First-principles data

ωB97X-D3(BJ) predicts that gaseous c-C3F6 (name: hexafluorocyclopropane) has a r(C–F) of 1.331 Å and a C–C bond distance of 1.522 Å.
ωB97X-D3(BJ) gives gaseous CH2FCN⁺ (doublet, cation of: fluoroacetonitrile) a r(C–F) of 1.323 Å, a r(C–H) of 1.126 Å, an interatomic distance d(C-C) of 1.425 Å and a r(C–N) of 1.193 Å.